Computed values

formula & symmetry & case & theory & result \\
\hline
ScHf4Rh5 & P4/mmm & (110) surface, 6.9 Å film & DFT-PBEsol & surface energy 1.72 J/m2 \\
BiSbSTe₂ & #8 & 2D form, 1 ML & rev-vdW-DF2 & formation energy -0.15 eV/atom \\
SnMoS₃Se & #12 & 2D form, 2 monolayers & DFT (LDA) & density of states within about 0.2 eV of the Fermi level 0.443 states/eV per atom \\
Y₄BiAs₂Se & #10 & substitutional zirconium impurity at the yttrium site (Zr(Y)) (next to 3 As, 2 Bi and 1 Se), 1/16 substitution & rev-vdW-DF2 & density of states within about 0.4 eV of the Fermi level 0.308 states/eV per atom \\
ErMn₂Si₂ & #139 & (100) slab, 3.8 Å slab & DFT-PBEsol & magnetic moment 1.61 μB/atom \\
CsCO₃ & #167 & (112̄0) slab, 5.9 Å slab & BEEF-vdW & work function 5.89 eV \\
delafossite CuInO₂ & - & substitutional iridium impurity at the copper site (Ir(Cu)), 1/13 substitution & r2SCAN+D3(BJ)-ATM & substitution energy 2.68 eV \\
Cu₉ZnGa₂ & #123 & - & SG4 & density of states within about 0.4 eV of the Fermi level 0.290 states/eV per atom \\
Ti4TaRu & C2/m & - & DFT-r2SCAN & calculated band gap 0.00 eV \\
HfAsP & #129 & (100) slab, 10.7 Å slab & HISS & work function 4.50 eV \\
NaMnCl₃ & #148 & - & r2SCANh & calculated band gap 4.76 eV \\
SrPtAl6 & P4/mmm & Pd substituting for Pt, 1 in 4 & r2SCAN+SOC & density of states within about 0.4 eV of the Fermi level 0.273 states/eV per atom \\
MnO₂ & - & (001)-oriented slab, ~10 Å thick, outermost O replaced by S & DFT-PBEsol & work function 5.81 eV \\
MgZn2Te3 & Cc & - & DFT-HSE06 & calculated widest gap near the Fermi level 2.476 eV; calculated gap between filled and empty levels 2.476 eV \\
ZrMo₂VS₈ & #44 & substitutional scandium impurity at the molybdenum site (Sc(Mo)), 1/4 substitution & DFT-PBEsol & density of states within about 0.4 eV of the Fermi level 0.631 states/eV per atom; net spin moment of the cell 0.005 μB; largest spin moment on one atom 0.047 μB \\
CaRh₂GeP & #107 & - & mBEEF & density of states within about 0.4 eV of the Fermi level 0.450 states/eV per atom \\